At the HSE06-D3(BJ)//r2SCAN+rVV10 level, the etch step (*Si)SiI3 + HF(g) + H2O(g) → *SiH + H2O(g) + SiI3F(g) (HF breaking the last Si-Si back bond, with H2O as the proton's relay) on Si(111) with a monolayer of H (one on each outermost Si atom) (supercell cross-section 1.15 nm²) (remark: its k-points omit Γ, so the gap may be too wide; the saddle covers only part of the step) shows a calculated gap of the thin slab with its surface states (at the transition state) of 1.52 eV.
At the HSE06-D3(BJ)//r2SCAN+rVV10 level, the etch step (*N)3Si(NH2) + HCl(g) → (*N)3SiCl + NH3(g) (HCl replacing NH2) on amorphous Si3N4 with 4.3 NH2 and 4.3 NH per nm² (at the Si that starts bonded to N at 1.72, N at 1.75, N at 1.77 and N at 1.77 Å, whose 1.72 Å bond breaks, 1.16 nm² cell) (remark: one patch of a glass that a learned potential made; one site of one small amorphous model; the surface is metastable, as it has a lower form) shows a calculated gap of the thin slab with its surface states (before the step) of 4.34 eV, a highest occupied level of the slab (before the step, relative to vacuum) of -5.17 eV and a lowest unoccupied level of the slab (before the step, relative to vacuum) of -0.83 eV.
According to HSE06-D3(BJ)//r2SCAN+rVV10, the etch step (*O)2HfF2 + HCl(g) → (*O)HfClF2···*OH (HCl adding across the Hf-O back bond; once the site has reacted with 1 HF; Hf in place of the reacting Si atom; the site also has a dative bond to *OH) on (101)-oriented α-cristobalite SiO2 with 4.9 single surface silanol groups per square nanometer (supercell cross-section 1.63 nm²) has a calculated gap of the thin slab with its surface states (before the step) of 7.62 eV, a highest occupied level of the slab (before the step, relative to vacuum) of -9.23 eV, a lowest unoccupied level of the slab (before the step, relative to vacuum) of -1.62 eV, a calculated gap of the thin slab with its surface states (at the transition state) of 7.66 eV and a calculated gap of the thin slab with its surface states (with the products adsorbed) of 7.16 eV.
At the r2SCAN+rVV10 level, the etch step (*Ge)3GeH + HF(g) + HF(g) → (*Ge)3GeF + HF(g) + H2(g) (HF replacing H, with a second HF as the proton's relay) on Ge(111), with one H on each top Ge atom (1.25 nm² cell) (remark: its k-points omit Γ, so the gap may be too wide) shows a calculated gap of the thin slab with its surface states (before the step) of 1.49 eV, a calculated gap of the thin slab with its surface states (at the transition state) of 1.32 eV and a calculated gap of the thin slab with its surface states (after the step, with any gaseous product gone) of 1.48 eV.
At the HSE06-D3(BJ)//r2SCAN+rVV10 level, the reaction N-AlMe(OiPr)* + NH2 → N-Al(OiPr)(CH2)* + NH3 (hydrogen abstraction by a radical; following N-H* + AlMe2(OiPr) → N-AlMe(OiPr)* + CH4; the grafted Al is bonded to one N and one NH2 of the surface) on AlN(10-10) passivated with one NH2 group per top-layer Al and one H atom per top-layer N (slab area 0.93 nm² per cell) shows a calculated gap of the thin slab with its surface states (before the step) of 4.92 eV, a highest occupied level of the slab (before the step, relative to vacuum) of -5.89 eV, a lowest unoccupied level of the slab (before the step, relative to vacuum) of -0.97 eV, a calculated gap of the thin slab with its surface states (at the transition state) of 2.98 eV, a calculated gap of the thin slab with its surface states (after the step, with any gaseous product gone) of 3.60 eV and a highest occupied level of the slab (after the step, with any gaseous product gone, relative to vacuum) of -5.79 eV.